Calculated properties

When UKRb2O4 (#12) is calculated with r2SCAN+U, the unsigned quadrupole coupling constant (QCC) of K is 7.73 MHz and the highest ν_NQR(K) is 4.01 MHz.
We ran r2SCAN on NbFeB (P-62m) and found that its Bader partial charge averaged over Nb sites is 1.31 e, its Bader partial charge averaged over Fe sites is -0.09 e and its Bader partial charge averaged over B sites is -1.22 e.
We ran r2SCAN on Pt4Sc7La3 (#12) and found that its imaginary part of the interband dielectric function at 0.5 eV is 90, its imaginary part of the interband dielectric function at 0.75 eV is 53, its imaginary part of the interband dielectric function at 1 eV is 30, its imaginary part of the interband dielectric function at 1.25 eV is 26, its imaginary part of the interband dielectric function at 1.5 eV is 22 and its imaginary part of the interband dielectric function at 2 eV is 18.
When PuK2RbO5 (#71) is calculated with r2SCAN+U, the absolute value of the spin moment μS at the Pu site (SOC included) is 1.07 Bohr magnetons.
When the 119Sn Mössbauer spectrum of Sn2PaNiS5 (#36) is calculated with r2SCAN+rVV10, the average isomer shift relative to CaSnO3 or SnO2 is 3.58 mm/s.
We ran r2SCAN+rVV10 shifted to the HSE06 gap on Cs3Ge2Br5Cl2 (I4/mmm) and found that its refractive index at 589 nm (E ⊥ c) is 2.95 and its index of refraction along c at a wavelength of 589 nm is 2.18.
When Ce4U2O11 (C2) is calculated with HSE06, the maximum absolute site-projected moment within U spheres is 1.64 Bohr magnetons and the maximum absolute site-projected moment within Ce spheres is 0.64 Bohr magnetons.
We ran r2SCAN+rVV10 on La4GeAsN (Cmcm) and found that its mean atomic volume is 27.0 Å^3/atom.
We ran r2SCAN+rVV10 on AlIn4AgSe8 (#111) and found that its energy spacing of the two uppermost valence bands is 0.00 eV.
When Ga7AgLa2 (#115) is calculated with r2SCAN, the spectral width of the indefinite-permittivity range is 0.00 eV and the average imaginary part of the interband relative permittivity (800–2500 nm) is 52.
When AgZr2Hf (#123) is calculated with r2SCAN, the G is 50.0 GPa, the modulus of elasticity in tension is 129 GPa, the Poisson coefficient is 0.30, the D_calc is 9.10 g/cm³, the bulk modulus −V(∂P/∂V) is 106 GPa and the universal anisotropic index is 0.72.
When InGaF6 (P-31c) is calculated with r2SCAN shifted to the HSE06 gap, the refractive index at 589 nm (E ⊥ c) is 1.48 and the index of refraction along c at a wavelength of 589 nm is 1.49.
We ran HSE06 on LiF3 (#166) and found that its computed minimum vertical gap between the valence and conduction bands is 4.06 eV and its computed electronic band gap Eg with SOC included is 4.02 eV.
We ran r2SCAN on AlSc2B2 (#65) and found that its stiffness coefficient c11 is 329 GPa, its stiffness coefficient c12 is 59.1 GPa, its stiffness coefficient c13 is 61.2 GPa, its stiffness coefficient c22 is 192 GPa, its stiffness coefficient c23 is 90.5 GPa and its stiffness coefficient c33 is 227 GPa.
We ran r2SCAN on Hf2Pd3Cu2 (C2/m) and found that its position of the reflectivity dip is 510 nm and its R at the reflectance dip is 45 %.
When C14H4O6 (P21/c) is calculated with r2SCAN+rVV10, the me* is 1.50 m_e.